NaRuBiSbO6 (R3, no. 146), +1.2% (0001) biaxial strain by DFT (PBEsol) => volume 13.3 Å³/atom
Al6P4SbAs (C222) by vdW-DF-C09 => volume 22.6 Å³/atom